Relaxed structures from a DFT study of F on N's site at the threading edge (a-type) dislocation in GaN (P63mc)

They can include metastable forms and reference structures, such as a clean host or a free molecule. Learned potentials proposed many of the starting structures, and made any amorphous part.

The defect in the dipole's cell (FGa340N339, charge +2), relaxed in r2SCAN:
680
Lattice="27.1075 0 -0.0001 1.6682 27.6389 -0.0003 0 0 10.3674" pbc="T T T"
Ga 19.47 0.193 0.003
Ga 22.827 0.23 0.007
Ga 16.104 0.297 0.002
Ga 26.244 0.39 0.006
Ga 12.703 0.496 0.001
Ga 2.543 0.559 0.003
Ga 5.94 0.7 0.001
Ga 9.306 0.678 0.001
Ga 1.47 17.217 0.003
Ga 4.526 17.369 0
Ga 23.804 19.651 0.03
Ga 18.509 19.767 0.02
Ga 26.892 19.927 0.02
Ga 15.452 19.972 -0.001
Ga 2.889 20.078 0.009
Ga 12.347 20.106 0
Ga 6.039 20.166 0.002
Ga 9.2 20.175 -0.001
Ga 21.004 22.337 0.047
Ga 17.514 22.584 0.001
Ga 28.189 22.733 0.019
Ga 14.169 22.777 0.001
Ga 4.35 22.854 0.006
Ga 7.619 22.91 0.002
Ga 10.885 22.884 0
Ga 22.816 25.095 0.022
Ga 19.407 25.15 0.008
Ga 26.316 25.323 0.019
Ga 15.985 25.363 0.004
Ga 2.593 25.47 0.01
Ga 12.608 25.545 0.001
Ga 5.95 25.594 0.004
Ga 9.277 25.625 0.002
Ga 25.046 22.669 0.124
N 18.025 8.426 1.941
N 21.158 8.373 1.941
N 24.297 8.42 1.941
N 14.933 8.571 1.941
N 27.403 8.566 1.94
N 3.319 8.796 1.931
N 11.917 8.788 1.933
N 6.137 9.196 1.882
N 9.099 9.184 1.883
N 19.628 11.169 1.932
N 22.695 11.161 1.931
N 16.594 11.318 1.934
N 25.741 11.296 1.934
N 1.625 11.535 1.933
N 13.605 11.542 1.934
N 4.562 11.83 1.917
N 10.673 11.826 1.918
N 7.62 11.947 1.912
N 21.162 13.903 1.917
N 18.16 14.045 1.924
N 24.177 14.006 1.923
N 15.19 14.304 1.936
N 27.144 14.284 1.935
N 3.02 14.524 1.932
N 12.211 14.532 1.931
N 6.073 14.662 1.929
N 9.163 14.664 1.928
N 19.707 16.739 1.913
N 22.634 16.686 1.911
N 25.552 17.028 1.929
N 16.778 17.06 1.938
N 1.45 17.244 1.943
N 13.777 17.264 1.939
N 4.512 17.384 1.941
N 7.617 17.435 1.938
N 10.719 17.394 1.938
F 21.174 19.313 1.897
N 23.801 19.751 1.948
N 15.449 19.987 1.941
N 12.347 20.111 1.945
N 6.032 20.166 1.949
N 9.198 20.175 1.947
N 19.475 0.16 1.97
N 22.826 0.187 1.973
N 16.117 0.255 1.969
N 26.228 0.336 1.968
N 2.533 0.516 1.967
N 12.713 0.457 1.967
N 5.937 0.672 1.971
N 9.309 0.651 1.971
N 17.836 2.914 1.961
N 21.148 2.88 1.961
N 24.476 2.936 1.961
N 14.493 3.036 1.962
N 0.745 3.078 1.962
N 11.09 3.242 1.967
N 4.164 3.271 1.966
N 7.629 3.45 1.98
N 19.525 5.62 1.952
N 22.783 5.623 1.952
N 16.262 5.698 1.954
N 26.064 5.707 1.954
N 2.283 5.872 1.958
N 12.96 5.856 1.959
N 5.7 6.148 1.969
N 9.555 6.131 1.97
N 18.516 19.784 1.958
N 26.874 19.951 1.955
N 2.875 20.085 1.953
N 21.108 22.253 2.015
N 17.54 22.549 1.97
N 24.748 22.495 1.992
N 28.127 22.696 1.975
N 4.333 22.833 1.963
N 14.176 22.756 1.961
N 7.614 22.894 1.959
N 10.886 22.868 1.958
N 19.43 25.097 1.978
N 22.831 25.055 1.99
N 26.271 25.237 1.977
N 16 25.322 1.968
N 2.572 25.423 1.97
N 12.615 25.516 1.965
N 5.941 25.564 1.966
N 9.276 25.601 1.965
Ga 19.483 2.021 2.592
Ga 22.82 2.047 2.593
Ga 16.14 2.114 2.591
Ga 26.195 2.182 2.594
Ga 12.751 2.308 2.593
Ga 2.494 2.36 2.595
Ga 5.924 2.535 2.597
Ga 9.328 2.515 2.597
Ga 21.153 4.727 2.588
Ga 17.873 4.761 2.588
Ga 24.442 4.782 2.588
Ga 0.66 4.916 2.589
Ga 14.572 4.881 2.587
Ga 4.054 5.11 2.593
Ga 11.197 5.086 2.592
Ga 7.636 5.319 2.632
Ga 16.428 7.537 2.588
Ga 19.574 7.459 2.587
Ga 22.742 7.462 2.587
Ga 25.9 7.544 2.588
Ga 1.904 7.695 2.588
Ga 13.332 7.684 2.588
Ga 4.915 7.911 2.587
Ga 10.322 7.898 2.588
Ga 21.159 10.2 2.585
Ga 24.258 10.25 2.586
Ga 18.067 10.256 2.586
Ga 15.024 10.411 2.585
Ga 27.315 10.402 2.586
Ga 3.2 10.635 2.582
Ga 12.035 10.63 2.582
Ga 6.118 10.984 2.58
Ga 9.119 10.977 2.58
Ga 19.622 12.98 2.583
Ga 22.698 12.971 2.583
Ga 16.596 13.146 2.582
Ga 25.743 13.119 2.583
Ga 1.611 13.375 2.583
Ga 13.622 13.384 2.582
Ga 4.584 13.638 2.585
Ga 10.652 13.638 2.584
Ga 7.619 13.744 2.583
Ga 21.154 15.682 2.576
Ga 18.133 15.848 2.57
Ga 24.206 15.805 2.569
Ga 15.198 16.144 2.587
Ga 27.137 16.12 2.587
Ga 3.027 16.346 2.59
Ga 12.206 16.357 2.586
Ga 6.08 16.477 2.588
Ga 9.158 16.48 2.586
Ga 22.682 18.407 2.622
Ga 19.642 18.46 2.635
Ga 16.862 18.902 2.585
Ga 25.461 18.859 2.585
Ga 1.379 19.068 2.6
Ga 13.848 19.097 2.588
Ga 4.482 19.209 2.593
Ga 10.752 19.222 2.588
Ga 7.619 19.261 2.589
Ga 23.083 21.505 2.597
Ga 19.149 21.553 2.604
Ga 26.544 21.739 2.638
Ga 15.772 21.799 2.588
Ga 2.731 21.907 2.602
Ga 12.49 21.939 2.588
Ga 5.994 21.995 2.593
Ga 9.241 22.006 2.589
Ga 21.114 24.168 2.595
Ga 17.65 24.396 2.59
Ga 24.597 24.358 2.624
Ga 28.034 24.53 2.607
Ga 14.255 24.594 2.591
Ga 4.294 24.668 2.597
Ga 7.617 24.732 2.593
Ga 10.923 24.708 2.592
Ga 22.816 26.942 2.599
Ga 19.446 26.976 2.594
Ga 26.231 27.093 2.603
Ga 16.038 27.173 2.593
Ga 2.538 27.264 2.599
Ga 5.933 27.411 2.595
Ga 12.64 27.366 2.593
Ga 9.286 27.451 2.594
Ga 7.615 8.463 2.711
N 21.154 4.74 4.546
N 17.878 4.774 4.546
N 24.44 4.798 4.546
N 0.652 4.936 4.547
N 14.579 4.898 4.548
N 16.437 7.533 4.532
N 19.577 7.461 4.534
N 22.74 7.465 4.534
N 25.892 7.543 4.532
N 1.884 7.684 4.527
N 13.352 7.67 4.528
N 4.879 7.884 4.516
N 10.357 7.87 4.518
N 7.614 8.164 4.503
N 18.062 10.248 4.527
N 21.159 10.199 4.526
N 24.262 10.244 4.526
N 15.017 10.392 4.526
N 27.322 10.386 4.526
N 3.208 10.616 4.522
N 12.027 10.61 4.523
N 6.132 10.942 4.498
N 9.104 10.933 4.499
N 19.613 12.975 4.519
N 22.704 12.969 4.518
N 16.58 13.127 4.521
N 25.759 13.104 4.52
N 1.626 13.355 4.526
N 13.606 13.362 4.526
N 4.598 13.618 4.518
N 10.636 13.615 4.517
N 7.619 13.724 4.513
N 21.15 15.679 4.495
N 18.12 15.839 4.504
N 24.221 15.798 4.496
N 15.19 16.123 4.53
N 27.146 16.101 4.531
N 3.034 16.333 4.531
N 12.197 16.341 4.528
N 6.082 16.467 4.527
N 9.153 16.469 4.526
N 22.606 18.448 4.513
N 19.731 18.505 4.53
N 25.454 18.832 4.519
N 16.878 18.876 4.524
N 1.367 19.063 4.545
N 13.853 19.084 4.536
N 4.476 19.207 4.541
N 10.752 19.216 4.536
N 7.616 19.259 4.538
N 9.242 22.015 4.548
N 19.484 2.037 4.556
N 16.139 2.136 4.555
N 22.822 2.065 4.556
N 26.193 2.207 4.555
N 12.75 2.335 4.558
N 2.492 2.389 4.558
N 9.325 2.536 4.567
N 5.924 2.556 4.567
N 4.047 5.135 4.556
N 11.202 5.109 4.557
N 7.632 5.329 4.59
N 19.179 21.546 4.577
N 23.081 21.479 4.567
N 15.793 21.798 4.558
N 26.484 21.757 4.592
N 2.706 21.92 4.562
N 12.5 21.946 4.55
N 5.985 22.006 4.551
N 21.114 24.199 4.57
N 17.654 24.419 4.561
N 24.595 24.352 4.584
N 14.26 24.613 4.557
N 28.019 24.55 4.568
N 4.287 24.69 4.56
N 10.925 24.725 4.555
N 7.615 24.75 4.555
N 19.444 26.999 4.564
N 22.82 26.955 4.568
N 26.228 27.11 4.565
N 16.037 27.201 4.559
N 2.534 27.291 4.561
N 5.932 27.436 4.561
N 12.639 27.39 4.56
N 9.285 27.472 4.56
Ga 19.47 0.197 5.188
Ga 22.831 0.229 5.189
Ga 16.104 0.297 5.185
Ga 26.237 0.379 5.189
Ga 12.703 0.496 5.184
Ga 2.54 0.556 5.187
Ga 5.939 0.699 5.185
Ga 9.305 0.678 5.184
Ga 17.832 2.94 5.181
Ga 21.148 2.907 5.182
Ga 24.48 2.968 5.181
Ga 0.748 3.113 5.181
Ga 14.488 3.068 5.179
Ga 4.167 3.308 5.18
Ga 11.086 3.278 5.179
Ga 7.628 3.464 5.182
Ga 19.525 5.631 5.176
Ga 22.783 5.635 5.176
Ga 16.264 5.707 5.174
Ga 26.062 5.721 5.174
Ga 2.279 5.885 5.169
Ga 12.963 5.866 5.169
Ga 5.704 6.178 5.166
Ga 9.55 6.157 5.166
Ga 18.024 8.415 5.177
Ga 21.158 8.367 5.176
Ga 24.298 8.412 5.176
Ga 27.403 8.55 5.176
Ga 14.934 8.552 5.177
Ga 3.313 8.772 5.175
Ga 11.923 8.762 5.175
Ga 6.169 9.137 5.153
Ga 9.067 9.126 5.154
Ga 19.62 11.148 5.177
Ga 22.701 11.141 5.177
Ga 16.578 11.29 5.176
Ga 25.756 11.27 5.176
Ga 1.641 11.506 5.174
Ga 13.59 11.512 5.174
Ga 4.585 11.798 5.17
Ga 10.65 11.794 5.17
Ga 7.62 11.92 5.167
Ga 21.159 13.87 5.178
Ga 18.132 14.009 5.176
Ga 24.201 13.974 5.174
Ga 27.171 14.247 5.177
Ga 15.163 14.269 5.176
Ga 3.043 14.497 5.178
Ga 12.188 14.505 5.176
Ga 6.083 14.643 5.176
Ga 9.154 14.645 5.175
Ga 22.66 16.607 5.152
Ga 19.673 16.657 5.175
Ga 16.749 17.024 5.182
Ga 25.58 16.985 5.184
Ga 1.47 17.218 5.186
Ga 13.756 17.24 5.181
Ga 4.524 17.37 5.183
Ga 7.618 17.425 5.18
Ga 10.708 17.38 5.18
Ga 23.886 19.733 5.163
Ga 18.441 19.78 5.182
Ga 26.88 19.926 5.198
Ga 15.438 19.97 5.186
Ga 2.882 20.081 5.191
Ga 12.341 20.107 5.183
Ga 6.035 20.167 5.185
Ga 9.197 20.175 5.183
Ga 21.027 22.364 5.216
Ga 24.71 22.524 5.221
Ga 17.513 22.595 5.195
Ga 28.128 22.723 5.202
Ga 14.168 22.777 5.185
Ga 4.336 22.853 5.19
Ga 7.615 22.91 5.185
Ga 10.884 22.885 5.184
Ga 22.828 25.107 5.202
Ga 19.406 25.154 5.194
Ga 26.281 25.281 5.202
Ga 15.984 25.365 5.188
Ga 2.581 25.461 5.193
Ga 12.608 25.545 5.185
Ga 5.947 25.592 5.188
Ga 9.276 25.625 5.185
Ga 21.187 19.227 5.422
N 17.835 2.914 7.145
N 21.148 2.881 7.144
N 24.476 2.936 7.145
N 14.492 3.037 7.146
N 0.744 3.076 7.145
N 19.524 5.619 7.136
N 22.783 5.622 7.136
N 16.261 5.697 7.138
N 26.064 5.706 7.138
N 2.284 5.87 7.141
N 12.959 5.855 7.142
N 18.025 8.423 7.125
N 21.158 8.371 7.125
N 24.297 8.418 7.125
N 14.932 8.569 7.124
N 27.405 8.562 7.123
N 3.319 8.795 7.115
N 11.916 8.787 7.116
N 6.137 9.195 7.065
N 9.099 9.184 7.067
N 19.626 11.164 7.115
N 22.696 11.155 7.115
N 16.59 11.311 7.118
N 25.745 11.286 7.116
N 1.627 11.533 7.117
N 13.603 11.54 7.117
N 4.562 11.829 7.101
N 10.672 11.826 7.101
N 7.62 11.946 7.096
N 21.16 13.891 7.105
N 18.148 14.03 7.112
N 24.191 13.983 7.106
N 15.186 14.3 7.119
N 27.149 14.279 7.12
N 3.022 14.524 7.116
N 12.209 14.531 7.115
N 6.074 14.662 7.112
N 9.162 14.664 7.112
N 22.662 16.588 7.052
N 19.68 16.673 7.085
N 25.557 17.021 7.129
N 16.772 17.056 7.126
N 1.454 17.244 7.126
N 13.771 17.263 7.123
N 4.514 17.384 7.124
N 7.617 17.435 7.122
N 10.717 17.394 7.122
N 23.894 19.742 7.086
N 18.431 19.79 7.106
N 26.893 19.948 7.137
N 15.427 19.984 7.128
N 2.882 20.085 7.136
N 12.338 20.112 7.129
N 6.033 20.166 7.132
N 9.196 20.176 7.13
N 4.329 22.833 7.146
N 14.171 22.758 7.144
N 7.612 22.894 7.142
N 10.883 22.869 7.141
N 12.614 25.517 7.149
N 9.275 25.601 7.149
N 19.474 0.162 7.155
N 22.825 0.189 7.156
N 16.115 0.259 7.152
N 26.226 0.334 7.152
N 2.532 0.516 7.151
N 12.712 0.459 7.151
N 5.936 0.672 7.155
N 9.308 0.652 7.155
N 11.089 3.243 7.15
N 4.164 3.27 7.15
N 7.629 3.45 7.164
N 5.7 6.148 7.153
N 9.555 6.131 7.154
N 21.074 22.298 7.155
N 24.677 22.471 7.203
N 17.523 22.56 7.154
N 28.115 22.696 7.158
N 19.423 25.108 7.163
N 22.826 25.064 7.174
N 26.262 25.229 7.167
N 15.996 25.326 7.152
N 2.569 25.422 7.154
N 5.94 25.564 7.15
N 21.202 19.359 7.266
Ga 22.761 18.337 7.682
Ga 19.61 18.44 7.724
Ga 22.972 21.434 7.71
Ga 19.483 2.022 7.776
Ga 22.82 2.047 7.776
Ga 16.139 2.115 7.775
Ga 26.194 2.18 7.776
Ga 12.75 2.308 7.777
Ga 2.494 2.359 7.778
Ga 5.923 2.535 7.781
Ga 9.328 2.516 7.78
Ga 21.153 4.727 7.772
Ga 17.873 4.761 7.771
Ga 24.442 4.781 7.772
Ga 0.66 4.915 7.772
Ga 14.572 4.882 7.771
Ga 4.054 5.11 7.776
Ga 11.197 5.086 7.776
Ga 7.635 5.319 7.815
Ga 16.427 7.536 7.772
Ga 19.574 7.458 7.771
Ga 22.742 7.46 7.771
Ga 25.901 7.542 7.771
Ga 1.905 7.692 7.772
Ga 13.331 7.683 7.772
Ga 4.916 7.91 7.771
Ga 10.322 7.898 7.772
Ga 21.159 10.198 7.769
Ga 24.259 10.246 7.77
Ga 18.065 10.253 7.77
Ga 15.021 10.407 7.77
Ga 27.318 10.397 7.77
Ga 3.202 10.634 7.766
Ga 12.034 10.63 7.766
Ga 6.118 10.983 7.764
Ga 9.118 10.976 7.764
Ga 19.619 12.975 7.768
Ga 22.7 12.965 7.766
Ga 16.588 13.137 7.769
Ga 25.752 13.106 7.769
Ga 1.614 13.373 7.768
Ga 13.618 13.382 7.766
Ga 4.585 13.638 7.769
Ga 10.65 13.637 7.768
Ga 7.619 13.743 7.767
Ga 21.156 15.675 7.769
Ga 18.119 15.831 7.777
Ga 24.222 15.775 7.772
Ga 15.192 16.14 7.769
Ga 27.144 16.116 7.77
Ga 3.029 16.346 7.773
Ga 12.203 16.356 7.77
Ga 6.081 16.477 7.771
Ga 9.157 16.48 7.77
Ga 16.843 18.901 7.787
Ga 25.477 18.867 7.786
Ga 1.386 19.071 7.781
Ga 13.835 19.095 7.774
Ga 4.485 19.21 7.776
Ga 10.747 19.222 7.772
Ga 7.618 19.261 7.773
Ga 19.122 21.54 7.761
Ga 26.5 21.747 7.76
Ga 15.763 21.796 7.771
Ga 2.722 21.907 7.774
Ga 12.487 21.939 7.771
Ga 5.992 21.995 7.774
Ga 9.239 22.006 7.773
Ga 21.108 24.18 7.78
Ga 24.587 24.324 7.778
Ga 17.646 24.401 7.778
Ga 28.028 24.528 7.783
Ga 14.253 24.595 7.775
Ga 4.292 24.668 7.779
Ga 7.616 24.732 7.777
Ga 10.922 24.708 7.775
Ga 22.818 26.942 7.782
Ga 19.443 26.982 7.778
Ga 26.226 27.086 7.775
Ga 16.036 27.176 7.777
Ga 2.536 27.263 7.779
Ga 5.932 27.411 7.778
Ga 12.64 27.367 7.777
Ga 9.285 27.452 7.777
Ga 7.615 8.462 7.895
Ga 21.303 19.625 9.429
N 22.683 18.355 9.604
N 22.503 21.163 9.646
N 19.486 2.035 9.74
N 16.139 2.136 9.739
N 22.821 2.065 9.74
N 26.194 2.212 9.737
N 12.75 2.335 9.742
N 2.493 2.392 9.742
N 21.154 4.74 9.729
N 17.878 4.773 9.73
N 24.439 4.798 9.729
N 0.653 4.938 9.73
N 14.579 4.898 9.731
N 4.048 5.136 9.74
N 11.203 5.109 9.74
N 16.437 7.533 9.716
N 19.577 7.461 9.718
N 22.74 7.465 9.718
N 25.892 7.544 9.716
N 1.884 7.685 9.71
N 13.353 7.672 9.712
N 4.879 7.884 9.7
N 10.358 7.87 9.702
N 7.614 8.164 9.687
N 18.063 10.249 9.711
N 21.158 10.199 9.711
N 24.261 10.244 9.711
N 15.022 10.396 9.711
N 27.322 10.386 9.71
N 3.208 10.617 9.706
N 12.028 10.61 9.707
N 6.133 10.942 9.682
N 9.104 10.933 9.683
N 19.614 12.977 9.702
N 22.703 12.967 9.702
N 16.592 13.14 9.709
N 25.76 13.101 9.706
N 1.625 13.357 9.71
N 13.611 13.364 9.71
N 4.599 13.618 9.701
N 10.639 13.615 9.701
N 7.62 13.724 9.697
N 21.152 15.683 9.692
N 24.212 15.788 9.703
N 18.164 15.876 9.71
N 15.202 16.126 9.713
N 27.144 16.106 9.713
N 3.035 16.333 9.715
N 12.202 16.341 9.712
N 6.084 16.466 9.711
N 9.155 16.469 9.71
N 19.77 18.562 9.656
N 16.906 18.887 9.732
N 25.446 18.871 9.735
N 1.372 19.064 9.73
N 13.861 19.085 9.722
N 4.48 19.206 9.725
N 10.756 19.216 9.721
N 7.619 19.258 9.722
N 19.162 21.549 9.75
N 15.787 21.802 9.739
N 26.549 21.758 9.743
N 2.728 21.916 9.739
N 12.5 21.945 9.734
N 5.992 22.005 9.734
N 9.244 22.014 9.732
N 17.652 24.417 9.747
N 14.259 24.614 9.741
N 4.291 24.69 9.743
N 10.925 24.725 9.739
N 7.617 24.75 9.739
N 19.443 26.998 9.748
N 26.229 27.125 9.742
N 16.037 27.201 9.743
N 2.536 27.296 9.743
N 5.933 27.437 9.744
N 12.639 27.39 9.743
N 9.286 27.473 9.744
N 9.326 2.537 9.751
N 5.924 2.557 9.751
N 7.632 5.329 9.774
N 21.107 24.189 9.766
N 24.597 24.346 9.757
N 28.03 24.555 9.751
N 22.824 26.944 9.754
Ga 5.704 6.178 10.35
Ga 9.551 6.157 10.35
Ga 6.169 9.138 10.336
Ga 9.067 9.126 10.337
Ga 22.645 16.64 10.35
Ga 19.729 16.76 10.35
Ga 17.833 2.939 10.364
Ga 21.148 2.908 10.366
Ga 24.479 2.969 10.365
Ga 0.75 3.116 10.365
Ga 14.488 3.068 10.363
Ga 4.168 3.309 10.364
Ga 11.086 3.278 10.363
Ga 7.629 3.464 10.365
Ga 19.525 5.631 10.36
Ga 22.783 5.636 10.36
Ga 16.264 5.708 10.358
Ga 26.062 5.721 10.358
Ga 2.28 5.886 10.353
Ga 12.964 5.867 10.353
Ga 18.024 8.416 10.36
Ga 21.157 8.367 10.36
Ga 24.298 8.412 10.36
Ga 27.403 8.55 10.361
Ga 14.936 8.555 10.36
Ga 3.313 8.773 10.358
Ga 11.924 8.763 10.359
Ga 22.7 11.143 10.359
Ga 19.621 11.152 10.36
Ga 16.583 11.299 10.36
Ga 25.756 11.269 10.361
Ga 1.64 11.507 10.358
Ga 13.591 11.514 10.358
Ga 4.585 11.799 10.354
Ga 10.651 11.795 10.354
Ga 7.621 11.92 10.351
Ga 21.158 13.878 10.356
Ga 18.149 14.034 10.356
Ga 24.199 13.972 10.358
Ga 15.169 14.273 10.36
Ga 27.168 14.25 10.359
Ga 3.043 14.497 10.362
Ga 12.191 14.505 10.36
Ga 6.084 14.643 10.36
Ga 9.156 14.645 10.359
Ga 16.763 17.03 10.362
Ga 25.572 16.989 10.354
Ga 13.764 17.24 10.365
Ga 7.62 17.425 10.364
Ga 10.712 17.38 10.364
